Simulation summary

V2IrB2 (space group Pnnm), (110) surface by DFT-r2SCAN -> electron work function 4.4 eV
ZrNbCu (space group P4/nmm), (103) surface by DFT-r2SCAN -> electron work function 4.2 eV
Zr4MnCu (space group P4/mcc), (100) surface by DFT-r2SCAN -> electron work function 3.6 eV
2H-BaCoO₃ (10-10) surface (space group No. 194) by DFT-r2SCAN -> electron work function 3.3 eV
Fe₂₁Al₂B₆ (111) surface (space group No. 225) by DFT-r2SCAN -> electron work function 4.1 eV
Mg₄Rh₃Ag (10-11) surface (space group No. 166) by DFT-r2SCAN -> electron work function 3.8 eV
CsCl-type RuGa (110) surface by DFT-r2SCAN -> electron work function 4.7 eV
CsCrN2 (space group Fd-3m), (110) surface by DFT-r2SCAN -> electron work function 1.6 eV